DFT-PBEsol gives a neutral O interstitial defect in PbSe4Sn3 (Cmmm, no. 65) (calculated in a cell of 32 atoms) a calculated gap between the highest occupied and lowest unoccupied levels of 0.000 eV. DFT-HSE06 gives Ni2Fe2CoPd2 (Pm) a N(E) within ~0.4 eV of E_F of 0.395 states/eV per atom, a spin polarization around the Fermi energy of -44.51 % and a largest atomic spin magnetic moment of 3.323 μ_B. N12 gives Ba-site Cs in Ba2LaO6Ta (R-3, no. 148) (doped with 7.14% cesium) a total magnetization of the cell of 0.997 μ_B and a largest atomic spin magnetic moment of 0.034 μ_B. HSE12s predicts that the Cu3NiPt2 (100) surface (C2/m, no. 12) (thickness t = 3.9 Å) (remark: doubtful: it includes the strain energy of another functional's geometry) has a surface formation energy of 1.77 J/m^2. DFT-HSE06 gives AgS4YZr (Imma, no. 74) a cell volume per atom of 23.7 Å³ per atom. DFT-r2SCAN predicts that Ga-site Sn (site 2 of 2) in AlAs5B2Ga2 (R3m, no. 160) (1/6 substitution) has a unit cell dimension a of 3.791 Å, a cell length c of 46.96 Å, a doped-site bond distance d_avg, averaged over the 4 nearest neighbours of 2.566 Å and a ΔV/V (per-atom volumes) of 2.094 %. DFT-PBEsol predicts that Sr5SnSe6 (C2/m) has a VRH shear modulus G of 27.81 GPa, a Young's modulus (Voigt–Reuss–Hill average) of 69.68 GPa, a Poisson's ratio ν_H in the Hill approximation of 0.253, an isotropic aggregate V_P of 4.164 km s⁻¹ and a polycrystalline transverse sound velocity of 2.395 km s⁻¹. DFT-r2SCAN predicts that Mn-site Re in AlAu5Mn (P4/mmm, no. 123) (1/4 substitution) has a unit cell dimension a of 4.191 Å, a cell length c of 7.027 Å, a doped-site bond distance d_avg, averaged over the 12 nearest neighbours of 2.904 Å and a ΔV/V (per-atom volumes) of -0.101 %. DFT (LDA) predicts that the AuNiSn4 (001) surface (P21/c, no. 14) (thickness t = 13.2 Å) has an E_vac − E_F of 4.46 eV. DFT-HSE06 predicts that the CaClFeO2 (100) surface (C2/m, no. 12) (thickness t = 14.1 Å) (remark: not the ground state) has a calculated bandgap energy of 2.21 eV. r²SCAN+rVV10 gives Ag2CdHgRb2Se4 (C222, no. 21) a cell volume per atom of 27.0 Å³ per atom. DFT-HSE06 predicts that AgCsS3Te (P21/c, no. 14) (remark: doubtful: it includes the strain energy of another functional's geometry) has an E_form of -0.50 eV/atom. DFT-PBEsol predicts that Au3C6LiNa2 (R32, no. 155) has a cell volume per atom of 19.3 Å³ per atom. SevenNet-0 (machine-learned potential) predicts that a neutral Pd antisite on the Y site in Al3Pd4Y (R-3m, no. 166) (32 atoms per supercell, pure elements as reference) has an energy of formation of 1.80 eV. DFT (LDA) predicts that Co-site Ru (next to 10 Co and 2 Pd) in Co8Pd (I4/mmm, no. 139) (1/24 substitution) has a N(E) within ~0.4 eV of E_F of 1.352 states/eV per atom, a spin polarization around the Fermi energy of -34.57 % and a largest atomic spin magnetic moment of 1.638 μ_B. DFT-PBEsol gives CeSb (Fm-3m) a N(E) within ~0.4 eV of E_F of 4.465 states/eV per atom, a spin polarization around the Fermi energy of 66.48 % and a largest atomic spin magnetic moment of 0.717 μ_B. As measured, CeSb (Fm-3m) has an ordered moment of 2.06 μB (NaCl structure, for Ce). PET-OMat-S+D3(BJ) (machine-learned potential) gives As2BaCa (P-6m2, no. 187) (remark: without LO-TO splitting) a highest-frequency Γ mode without LO–TO splitting of 208 cm-1. HSE03 predicts that the (10-10) surface of FePt5 (P-62m) (16.5 Å film) has a net magnetization of 0.95 μ_B/atom. DFT-PBEsol predicts that S-site P (next to 3 Pt) in a sheet of Pt3S2Se6V (1/6 substitution) has a substitution energy E_sub of 0.75 eV. DFT-PBEsol gives the B2CS (110) surface (I-42d, no. 122) (thickness t = 5.8 Å) an ionization energy of 5.12 eV. DFT-PBEsol predicts that W substituting for Ta in K4Ta3NbO12 (Im-3m) (1 in 6) (remark: doubtful) has a total magnetization of the cell of 0.326 μ_B and a largest atomic spin magnetic moment of 0.048 μ_B. DFT-PBEsol gives LiB6C (Amm2) a cell volume per atom of 7.4 Å³ per atom. DFT-HSE06 predicts that Au4Sc (I4/m, no. 87) has a calculated bandgap energy of 0.00 eV. DFT-r2SCAN predicts that a neutral He interstitial defect in Cr5CsS8 (C2/m, no. 12) (calculated in a cell of 28 atoms) (remark: not the ground state) has a total magnetization of the cell of 30 μ_B and a largest atomic spin magnetic moment of 2.932 μ_B. rev-vdW-DF2 predicts that rock-salt hafnium nitride has a N(E) within ~0.4 eV of E_F of 0.293 states/eV per atom. MACE-MPA-0 (machine-learned potential) gives GaMnZn11 (Cm, no. 8) a cell volume per atom of 15.8 Å³ per atom. DFT-HSE06 predicts that AgPdSc (Cmcm, no. 63) (remark: doubtful: it includes the strain energy of another functional's geometry) has an E_form of -0.71 eV/atom. DFT-HSE06 predicts that Cs4Pd2Te3Se (Pm) has a bulk elastic modulus of 22 GPa. DFT-r2SCAN gives the Ca2Cu3Zn (10-10) surface (P63/mmc, no. 194) (thickness t = 13.8 Å) a calculated bandgap energy of 0.00 eV. DFT-r2SCAN gives Ga2NiPdV12 (Fm-3, no. 202) a calculated density of 7.152 g cm⁻³, an average nearest-neighbor distance of 2.410 Å, a unit cell dimension a of 9.475 Å, an average distance between Ni and its 12 nearest neighbours of 2.591 Å and an average distance between Pd and its 12 nearest neighbours of 2.689 Å. r²SCAN+SOC gives the AuSn2 (001) surface (C2/c, no. 15) (thickness t = 8.6 Å) a N(E) within ~0.2 eV of E_F of 0.501 states/eV per atom. BEEF-vdW predicts that TaTi2NbAl4 (I4/mmm) (remark: doubtful: it includes the strain energy of another functional's geometry) has an E_form of -0.34 eV/atom.